gas-phase dissociative electron attachment e⁻ + Hf(CF3)(NMe2)3 → Hf(NMe2)3 + CF3⁻; r2SCAN-D4//ωB97X-D3(BJ) (remark: not checked against measurements); thermochemical threshold energy at 0 K 2.03 eV